First-principles data

Calculations on the reaction RuCp2* + O* → Ru(cyclo[CCHCHCHCH])(Cp)* + OH* on Ru(10-15) precovered with 8.9 O per nm² (lateral cell area: 1.69 nm²) with harmonic transition-state theory on optB88-vdW//rev-vdW-DF2 (remark: the same calculation in rev-vdW-DF2 missed its lab check on clean surfaces' barriers; the layer rearranges into a higher form than its reference, and a lower one may exist; an adsorbate's ring lies on the surface, and has nearly left its metal; the layer rearranges into a lower form than its reference; the layer has a lower arrangement that the search missed; the barrier may be far too high, as the path may not begin at the reactant's lowest pose; the search may have missed a lower arrangement of the layer; may be too fast, as any rise to the separated fragments isn't counted) yield a log10 of the site-normalized forward rate constant in s⁻¹ at unit coverages, 200 °C of -3.1, a log10 of the site-normalized forward rate constant in s⁻¹ at unit coverages, 300 °C of -0.3 and a log10 of the site-normalized forward rate constant in s⁻¹ at unit coverages, 400 °C of 1.6.

Calculations on the surface reaction Rh(CH₂CHCH₂)(CO)₂(ads) → Rh(CH₂CHCH₂)(CO)(ads) + CO(ads) on Rh(211) at an initial CO coverage of 7.5 nm⁻² (lateral cell area: 1.07 nm²) with harmonic transition-state theory on rev-vdW-DF2 (remark: this method missed its lab check on clean surfaces' barriers; the layer rearranges into a higher form than its reference, and a lower one may exist; may be too fast, as any rise to the separated fragments isn't counted) yield a log10 of the forward rate coefficient in s⁻¹ at 200 °C of 7.7, a log10 of the forward rate coefficient in s⁻¹ at 300 °C of 8.6 and a log10 of the forward rate coefficient in s⁻¹ at 400 °C of 9.3.

With harmonic transition-state theory on optB88-vdW//rev-vdW-DF2, we obtain for H₂O(a) → OH(a) + H(a) on Ir(111) precovered with 1.9 hexafluoroacetylacetonato ligands/nm² (1.61 nm² cell, hfac: hexafluoroacetylacetonate) (remark: the same calculation in rev-vdW-DF2 missed its lab check on clean surfaces' barriers; the layer rearranges into a higher form than its reference, and a lower one may exist) a log10 of the forward rate coefficient in s⁻¹ at 200 °C of 3.1, a log10 of the forward rate coefficient in s⁻¹ at 300 °C of 4.8, a log10 of the forward rate coefficient in s⁻¹ at 400 °C of 6.1 and a base-10 logarithm of the per-site reverse rate constant in s⁻¹ at 300 °C and unit coverages of 8.2.

Calculations on the step Mo(acac)3* → Mo(CH₃C(O)CC(CH₃)O)(acac)2* + H* on the (110) face of molybdenum precovered by 4.6 CH₃ adsorbates per nm² (1.75 nm² cell, acac: acetylacetonate) with harmonic transition-state theory on r2SCAN+rVV10//rev-vdW-DF2 (remark: the same calculation in rev-vdW-DF2 missed its lab check on clean surfaces' barriers; may be too fast, as any rise to the separated fragments isn't counted) yield a log10 of the forward rate coefficient in s⁻¹ at 200 °C of 7.6, a log10 of the forward rate coefficient in s⁻¹ at 300 °C of 8.6 and a log10 of the forward rate coefficient in s⁻¹ at 400 °C of 9.3.

Calculations on the dissociation of adsorbed SiH₄ into adsorbed SiH₃ and H on Ni/Si-terminated NiSi(111) with 6.9 preadsorbed Cl atoms per nm² (lateral cell area: 1.16 nm²) with harmonic transition-state theory on RPBE//rev-vdW-DF2 (remark: the reactant is unbound in this method, so this means little) yield a log10 of the forward rate coefficient in s⁻¹ at 200 °C of 8.5, a log10 of the forward rate coefficient in s⁻¹ at 300 °C of 9.2 and a log10 of the forward rate coefficient in s⁻¹ at 400 °C of 9.7.